formula & space group & system & functional & calculated band-gap energy [eV] \\
\hline
Ag₂ZnGeSe₂Te₂ & No. 5 & - & HSE06 & 0.6 \\
Pb₂BiNbO₆ & No. 12 & - & r2SCAN & 2.1 \\
HMnOCl & No. 36 & - & evGW@r²SCAN & 6.0 \\
Rh₂CoPtAl₄ & No. 166 & +2% biaxial strain parallel to (0001) & HSE06 & 0.0 \\
Mg₅HgS₄Te₂ & No. 156 & - & CAM-B3LYP & 4.0 \\
MnGeS₃ & No. 63 & - & HSE06 & 0.0 \\
BaIrIn2 & Cmcm & - & PBEsol & 0.0 \\
Y₇Ni₂TeSe & No. 44 & +0.5% [001] uniaxial strain & HSE06 & 0.0 \\